The reaction N-H* + GaCl3 → N-GaCl2* + HCl (first ligand exchange) on GaN(101̄0) slab whose top Ga atoms each carry one NH₂ and whose top N atoms each carry one H (0.99 nm² surface cell) was studied in RPBE//r2SCAN+rVV10 (remark: not checked against measurements), where its adsorption energy E_ads of the reactant (negative = exothermic) equals -0.69 eV, its E_rxn (non-interacting reactants to non-interacting products) equals -0.14 eV, its ΔE from infinitely separated reactants to infinitely separated products for the best of the sites tested equals -0.10 eV, its ΔE_rxn from separated reactants to products still adsorbed on the surface equals -1.06 eV and its energy required to desorb the gaseous product equals 0.91 eV. Within r2SCAN on r2SCAN+rVV10 geometries, the reaction P=O + H2 → P(H)-OH of one molecule with one P=O bond in BPSG oxide with atomic ratios B/Si = 3/14 and P/Si = 2/14 (simulation cell Si₂₈B₆P₄O₇₅) (at one 1.46 Å bond picked for a low transition state, with the attacked P bonded to O at 1.46, O at 1.56, O at 1.57 and O at 1.58 Å, and the double bond's O to 1 P) (remark: the same calculation in r2SCAN+rVV10 missed its lab check on reaction energies; the glass is a bond-switching model) is found to have a reaction energy relative to the gas-phase molecule and the pristine glass (negative = exothermic) of 0.47 eV. An O atom (neighbours Ga at 1.87 Å (which has 3 O), Ga at 1.88 Å (4 O), In at 2.08 Å (4 O); 3.0 Å from the defect) at an O vacancy holding one H (charge 0; as H on metal; the missing O was bonded to 2 Ga and 1 Zn; nearest metals Ga at 1.5 Å, Zn at 2.0 Å, In at 3.0 Å, Zn at 3.2 Å and Zn at 3.3 Å) in amorphous In-Ga-Zn oxide (In:Ga:Zn = 1:1:2) was studied in LAK on r2SCAN geometries (remark: a learned potential made the glass; this form is never the stable one in HSE06), where its s-orbital spin population in the atom's PAW sphere equals 0.009 electrons and its p contribution to the atom's net spin in its projector augmented-wave (PAW) sphere equals 0.048 electrons. the oxygen vacancy with an added fluorine atom near the interface of orthorhombic HfO₂(100) deposited on amorphous SiO₂ (in orthorhombic HfO₂, 0.7 Å from interface 1) was studied in HISS (remark: one site in one model; a lower state of another sort isn't counted; not checked against measurements), where its binding energy (positive if bound) relative to a free F atom (Fermi level at the VBM of orthorhombic HfO2) equals 2.09 eV and its binding energy (positive if bound) relative to a free F atom (Fermi level at mid-gap of orthorhombic HfO2) equals 5.54 eV. Within r2SCAN, a Si-on-Hf substitution complexed with a Nb-on-Hf substitution (SiHf–NbHf) in monoclinic hafnium dioxide (space group P2₁/c) (charge state +1) is found to have a net Bader charge of one hafnium atom located 4.5 Å from the centre of the defect of 2.65 e and a net Bader charge of one hafnium atom located 4.6 Å from the centre of the defect of 2.65 e. The reaction O-H* + SiH2Cl2 → O-SiH2Cl* + HCl (first ligand exchange) on hydroxylated β-Ga₂O₃(010), with 5.8 terminal OH and 5.8 bridging OH per nm² (1.37 nm² surface cell) was studied in transition-state theory on RPBE//r2SCAN+rVV10 (remark: r2SCAN+rVV10 missed its lab check on barriers; a higher saddle may lie on the way; a lower path may exist; other bonds change too), where its log10 of the pseudo-first-order rate constant (s⁻¹) for reaction of a free site with the gas at 1 Torr and 100 °C equals -9.7, its log10 of the pseudo-first-order rate constant (s⁻¹) for reaction of a free site with the gas at 1 Torr and 200 °C equals -7.5, its log10 of the pseudo-first-order rate constant (s⁻¹) for reaction of a free site with the gas at 1 Torr and 300 °C equals -6.0 and its log10 of the pseudo-first-order rate constant (s⁻¹) for reaction of a free site with the gas at 1 Torr and 400 °C equals -5.0. Within PBE0-D3(BJ)/SMD//B3LYP-D4, the aqueous cleavage of the Ge-Si bond of GeH2(SiH3)-SiH3 (a cluster model of SiGe) by OH⁻ (2 further explicit waters, etchant at 1 mol/L, direct path with no adduct) (remark: this method missed its lab check; the change with temperature is unreliable; ωB97M-V's barriers for Ge and SiGe are far above those from measured etch rates) is found to have a log10 of the reaction rate per bond in 1/s from the Eyring equation at 80 °C with 1 M etchant of -3.5. Within optB88-vdW//rev-vdW-DF2, CH₃CNCH₃* dissociation to CH₃N* + CH₃C* on NiAl(100)-Al (remark: not checked against measurements) is found to have a reaction energy at infinite separation of the adsorbed species of -0.07 eV. Within transition-state theory with Eckart tunneling on r2SCAN-D4//ωB97X-D3(BJ), the gas-phase conversion of RuF₅ to RuF₄I via protonolysis by HI with release of HF (remark: the same calculation in ωB97M-V missed its lab check on rates; in ωB97M-V at 300 °C it's limited by collisions, so only an upper bound; overstated, as the saddle lies below the reactants) is found to have a base-10 logarithm of the limiting high-pressure rate constant k∞ in cm³ molecule⁻¹ s⁻¹ at 100 °C of -9.6, a base-10 logarithm of the limiting high-pressure rate constant k∞ in cm³ molecule⁻¹ s⁻¹ at 200 °C of -9.5, a base-10 logarithm of the limiting high-pressure rate constant k∞ in cm³ molecule⁻¹ s⁻¹ at 300 °C of -9.5 and a base-10 logarithm of the limiting high-pressure rate constant k∞ in cm³ molecule⁻¹ s⁻¹ at 400 °C of -9.5. Within PBEsol on HSE06 geometries, a missing O atom complexed with a Nb-on-Zr substitution (VO–NbZr) in monoclinic zirconium oxide (space group P2₁/c) (charge -1, spin 1, on the O site with 4 Zr at a mean 2.21 Å, about C1 symmetry, nucleus: Zr with 6 O at 2.01 to 2.32 Å, 3.3 Å from the atom with the most spin) is found to have a ∫(ρ↑ − ρ↓) dV over the atom's Voronoi cell of 0.014 electrons. Within harmonic transition-state theory on RPBE//rev-vdW-DF2, CH₃OH* → CH₂OH* + H* on Mo(321) precovered with 3.0 (CH₃)₃CN/nm² (1.67 nm² surface supercell) (remark: the layer has a lower arrangement that the search missed; the layer rearranges into a higher form than its reference, and a lower one may exist; the search may have missed a lower arrangement of the layer) is found to have a log10 of the forward rate constant in s⁻¹ at 200 °C of 0.2, a log10 of the forward rate constant in s⁻¹ at 300 °C of 2.4, a log10 of the forward rate constant in s⁻¹ at 400 °C of 3.9 and a log10 of the site-normalized backward rate constant in s⁻¹ at unit coverages, 300 °C of -4.0. The reaction Ge(acac)3* + Hacac(g) → Ge(acac)4* + H* (on O) at a top Ge atom (originally bonded to 5 O) on GeO₂ (rutile, P4₂/mnm, clean (110) surface) (surface unit cell of 1.43 nm²) was studied in ωB97M-V//r2SCAN+rVV10 (remark: not checked against measurements; crowded by its periodic images; sensitive to the slab's thickness), where its reaction energy of the ligand uptake step equals -0.56 eV. 4H-SiC (P63mc) with O on 2.78% of the Si sites (1.3×10²¹ cm⁻³) (periodic array of neutral dopants, site beside 4 C (hexagonal), at the undoped r2SCAN lattice, site symmetry m, no spin-orbit coupling) was studied in HSE06 on r2SCAN geometries (remark: not checked against measurements; another form is close in energy, and other methods may prefer it; one dopant per cell can't show mixed charge states), where its ratio of free-carrier concentration in the host bands to dopant concentration equals 0.00. Within RPBE//r2SCAN+rVV10, the reaction O-Al(NMe2)2* + NH3 → O-Al(NH2)(NMe2)* + HNMe2 (co-reactant's ligand exchange; following O-H* + Al(NMe2)3 → O-Al(NMe2)2* + HNMe2; the grafted Al is bonded to one O and one OH of the surface) on hydroxylated α-cristobalite SiO₂(101) (single silanols, 4.9 OH/nm²) (1.63 nm² surface cell) (remark: r2SCAN+rVV10 missed its lab check on barriers; a higher saddle may lie on the way; the saddle covers only a later part of the step) is found to have an E_act (adsorbed reactants → TS) of -0.11 eV and an energy of the activated complex with the isolated reactants taken as zero of -0.77 eV. the reaction Ni(CH2CHCH2)(Cp)* → Ni(Cp)* + CH2CHCH2* on Ni/Si-terminated NiSi(111) precovered with 2.6 N(CH3)2 per nm² (1.16 nm² cell) was studied in RPBE//rev-vdW-DF2 (remark: the layer rearranges into a higher form than its reference, and a lower one may exist; the barrier may be too high, as the path starts above the reactants' lowest state; the reactant is unbound in this method, so this means little), where its forward barrier Ea,fwd, referenced to the adsorbed reactant equals 0.79 eV. Within r2SCAN, a Ni interstitial defect (Niᵢ) in alpha-aluminium oxide (spin-polarized, total moment 0 μB at charge state 0 and 1 μB at charge state -1) (remark: one charge is never the lowest (negative U); such values missed their lab check) is found to have a lattice relaxation energy in charge state 0, starting from the relaxed structure of charge state -1 of 1.61 eV, a Huang–Rhys factor in charge state 0, starting from the geometry of charge state -1 of 39, an effective harmonic phonon energy of the q = 0 potential energy curve in the 0/-1 configuration coordinate diagram of 34 meV, an effective harmonic phonon energy of the q = -1 potential energy curve in the 0/-1 configuration coordinate diagram of 37 meV and a PL FWHM (0 K, hole capture, initial charge -1) of 0.68 eV. the aqueous oxidation of the Si-Si bond of Si(SiH3)3-SiH3 (a cluster model of silicon) by H2SO5 (3 further explicit waters, etchant at 1 mol/L, its parts already together, one-step oxidation) was studied in ωB97M-V/SMD//B3LYP-D4 (remark: this method missed its lab check; the change with temperature is unreliable), where its Gibbs energy of activation at 80 °C taken as the largest increase from the reactants or any preceding minimum equals 143.1 kJ/mol, its log10 of the reaction rate per bond in 1/s from the Eyring equation at 80 °C with the preassociated etchant complex at 1 M equals -8.3, its Gibbs energy of activation at 130 °C taken as the largest increase from the reactants or any preceding minimum equals 152.7 kJ/mol and its log10 of the reaction rate per bond in 1/s from the Eyring equation at 130 °C with the preassociated etchant complex at 1 M equals -6.9. Within RPBE on r2SCAN geometries, interstitial Ag in amorphous Ta₃₉Al₁₄N₄₇ (relaxed from the largest voids, site-averaged) (remark: not checked against measurements; a learned potential made the glass) is found to have a solution energy referenced to bulk Ag of 2.41 eV. Within r2SCAN on r2SCAN+rVV10 geometries, the reaction Si-H + HBr → Si-Br + H2 of one molecule with one Si-H bond in amorphous hydrogenated silicon carbonitride (a-SiCN:H) containing 21 at.% hydrogen (Si₄₆N₃₂C₂₆H₂₈ model) (Si–H 1.49 Å, one bond taken as typical, target Si bearing 1 H, 1 N and 2 C, outgoing H linked to 1 Si) (remark: not checked against measurements; the glass is a bond-switching model; this glass's gap and easiest reactions may be those of defects) is found to have an energy of the unreacted molecule adjacent to the bond vs. the isolated molecule and guest-free glass of 1.72 eV. O on P's site next to P on In's site in zinc-blende InP (space group F-43m) (charge +1) was studied in r2SCAN (remark: such values missed their lab check, which had only other elements; one k-point can split like atoms by about 0.3 eV), where its P 2p XPS binding energy shift from the pristine host (initial-state approximation, one atom 1.7 Å away from the defect center) equals 1.80 eV, its initial-state In 3d core-level binding-energy shift relative to the perfect crystal, averaged over 3 atoms 2.9 Å from the defect center equals 0.48 eV, its initial-state P 2p core-level binding-energy shift relative to the perfect crystal, averaged over 3 atoms 3.3 Å from the defect center equals 0.88 eV, its initial-state In 3d core-level binding-energy shift relative to the perfect crystal, averaged over 5 atoms 4.3 Å from the defect center equals 0.40 eV and its initial-state P 2p core-level binding-energy shift relative to the perfect crystal, averaged over 3 atoms 5.0 Å from the defect center equals 0.10 eV. Within r2SCAN, a Zn atom (bonded to 4 O; 3.56 Å from the defect) at an O vacancy (charge +2; the missing O was bonded to 1 In and 2 Zn; nearest metals Zn at 2.0 Å, Zn at 2.1 Å, In at 2.2 Å, Zn at 3.4 Å and Zn at 3.6 Å) in amorphous oxide of In and Zn in the atomic ratio 1:1 (remark: such values missed their lab check; a learned potential made the glass) is found to have an electric quadrupole interaction constant C_Q(⁶⁷Zn) of -27.0 MHz and an EFG tensor asymmetry of 0.69. An O atom (neighbours Ga at 1.89 Å (which has 4 O), Ga at 1.97 Å (4 O), In at 2.23 Å (6 O), In at 2.43 Å (5 O); 3.97 Å from the defect) at an O vacancy (charge +2; the missing O was bonded to 2 In and 2 Ga; nearest metals Ga at 2.0 Å, Ga at 2.1 Å, In at 2.6 Å, In at 2.7 Å and In at 3.6 Å) in amorphous oxide of In and Ga in the atomic ratio 3:1 (1 eV broadening, energies calibrated against the measured ZnO peak) was studied in r2SCAN with half a core hole (remark: not checked against measurements; a learned potential made the glass), where its X-ray absorption cross-section σ at O K-edge peak 1 of 2 equals 1.44 Mb and its O K-edge XAS peak cross-section (peak 2 of 2) equals 0.94 Mb. Within HSE06 on r2SCAN geometries, an In atom (bonded to 4 O; to 5 O without the defect; 2.56 Å from the defect) at an O vacancy holding one H (charge -1; as H on metal; the missing O was bonded to 4 In; nearest metals In at 1.7 Å, In at 1.9 Å, In at 2.6 Å, In at 2.6 Å and In at 4.0 Å) in amorphous InGaZnO_x (In/Ga/Zn molar ratio 10/1/1) (remark: such values missed their lab check, which had only other elements; a learned potential made the glass; it may ionize in a larger cell; metals trap two of the electrons, and in HSE06 such forms are almost never as stable as charge +1; the sign means little, as η is near 1) is found to have a ¹¹⁵In nuclear quadrupole coupling constant (C_Q) of 254 MHz. Within LAK on r2SCAN geometries, Si (Fd-3m) with Se on 0.781% of the Si sites (3.9×10²⁰ cm⁻³) (periodic array of neutral dopants, at the undoped r2SCAN lattice, no spin-orbit coupling) (remark: not checked against measurements; its carriers are neither clearly free nor bound) is found to have a change in VBM energy due to doping, with the host atom cores as reference of -0.042 eV, a spectral weight PKm(k) of the valence band edge state of 98 % and a Se contribution to the valence band maximum of 0.7 %.